crystal, space group, case, theory, remark, result
rhombohedral Au14In3LiZn10, R3, hydrogen in an interstitial position, r2SCAN meta-GGA, -, H–host binding energy for a single guest atom -0.62 eV; relaxation volume Ω_rel of an interstitial hydrogen atom 1.4 Å3; change in total magnetization of the cell upon insertion of one H atom 0.00 Bohr magnetons
Th10Pt8Sn5, P4/mbm, interstitial H, r2SCAN meta-GGA, -, H–host binding energy for a single guest atom 0.62 eV; relaxation volume Ω_rel of an interstitial hydrogen atom 0.0 Å3; change in total magnetization of the cell upon insertion of one H atom 0.00 Bohr magnetons
tetragonal BeCu11InMg2Sn5Te20, I-4, hydrogen in an interstitial position, r2SCAN+rVV10, -, H–host binding energy for a single guest atom -1.12 eV; relaxation volume Ω_rel of an interstitial hydrogen atom 14.7 Å3
LiInSi2N4, Pc, interstitial H, r2SCAN meta-GGA, may include the filling of a band, H–host binding energy for a single guest atom -2.27 eV
Ba6Mg19Al4, R3m, interstitial H, r2SCAN meta-GGA, -, H–host binding energy for a single guest atom 1.02 eV; relaxation volume Ω_rel of an interstitial hydrogen atom -10.0 Å3; change in total magnetization of the cell upon insertion of one H atom -0.90 Bohr magnetons
ReFeP, Pnma, interstitial H, r2SCAN meta-GGA, -, H–host binding energy for a single guest atom -1.46 eV; relaxation volume Ω_rel of an interstitial hydrogen atom 2.8 Å3; change in total magnetization of the cell upon insertion of one H atom 0.00 Bohr magnetons
orthorhombic AuIn3NaSn, Cmcm, hydrogen in an interstitial position, r2SCAN meta-GGA, -, H–host binding energy for a single guest atom -0.68 eV; relaxation volume Ω_rel of an interstitial hydrogen atom 7.6 Å3; change in total magnetization of the cell upon insertion of one H atom 0.00 Bohr magnetons
tetragonal Al7Ca5Cu16La, I4mm, hydrogen in an interstitial position, r2SCAN meta-GGA, -, H–host binding energy for a single guest atom 1.29 eV; relaxation volume Ω_rel of an interstitial hydrogen atom -5.7 Å3; change in total magnetization of the cell upon insertion of one H atom 0.00 Bohr magnetons
tetragonal Mg3Pd13Si2, P4/mmm, hydrogen in an interstitial position, r2SCAN meta-GGA, -, H–host binding energy for a single guest atom 0.51 eV; relaxation volume Ω_rel of an interstitial hydrogen atom 2.0 Å3; change in total magnetization of the cell upon insertion of one H atom 0.00 Bohr magnetons
Ta2WC3, P63/mmc, interstitial H, r2SCAN meta-GGA, -, H–host binding energy for a single guest atom -1.48 eV; relaxation volume Ω_rel of an interstitial hydrogen atom 2.5 Å3; change in total magnetization of the cell upon insertion of one H atom 0.00 Bohr magnetons
TaMo5N9, Cm, interstitial H, r2SCAN meta-GGA, in a cell of 30 atoms, H–host binding energy for a single guest atom 1.12 eV; relaxation volume Ω_rel of an interstitial hydrogen atom 1.3 Å3
MnFe2Si3, Cmmm, interstitial H, r2SCAN meta-GGA, -, H–host binding energy for a single guest atom -1.19 eV; relaxation volume Ω_rel of an interstitial hydrogen atom 4.2 Å3; change in total magnetization of the cell upon insertion of one H atom -0.84 Bohr magnetons